Crystal  Symmetry  System  Functional  Electronic density of states near the Fermi level (within about 0.4 eV) [states/eV per atom]
tetragonal MgHfZrPd  P4mm  Sc-on-Hf substitution, 1 of 8 replaced  r²SCAN  0.558
cubic Ti3AuH3  Pm-3n  neutral Au vacancy, calculated in a cell of 28 atoms  PBEsol  0.707
MgPd2Cu  P4/mmm  neutral Pd vacancy, 32-atom cell  PBEsol  0.289
tetragonal Au2In2SnSb  P-4m2  Ge-on-Sb substitution, 1 of 4 replaced  HSE06  0.359